DFT results

| Compound | Space group | System | Theory | Remark | Result |
|---|---|---|---|---|---|
| trigonal ordered In$_{0.875}$Ga$_{0.125}$Se$_{0.625}$S$_{0.375}$ | P3m1, no. 156 | at 3 GPa | HSE06+D3 | - | computed electronic band gap 1.27 eV |
| Lu2NiZnO6 | C2/m | - | vdW-DF-cx | - | harmonic mean of the directional hole effective masses 3.021 m_e |
| trigonal RbCuAlF$_6$ | P312, no. 149 | - | DFT-HSE06 | - | computed electronic band gap 0.00 eV |
| PbCd2SeTe2 | I4/mmm | - | DFT-PBEsol | without LO-TO splitting | highest Γ-point phonon frequency 120 cm^-1 |
| LaAgGa2Al | I-4m2 | - | DFT-HSE06 | doubtful: it includes the strain energy of another functional's geometry | heat of formation -0.59 eV atom⁻¹ |
| Mn3AuN | P-4m2, No. 115 | - | DFT-PBEsol | - | volume 11.7 Å³/atom |
| RbScGaF7 | Amm2 | +2.4% uniaxial strain along [001], other dimensions held | DFT-r2SCAN | - | ΔE vs. the undeformed cell 2.164 meV per atom; uniaxial stress (tension positive) 2.707 GPa |
| hexagonal LuIrAl | P$\bar{6}$2m, no. 189 | on the lattice of UIrAl | DFT-r2SCAN | - | density of states within about 0.2 eV of the Fermi energy 0.683 states/eV per atom |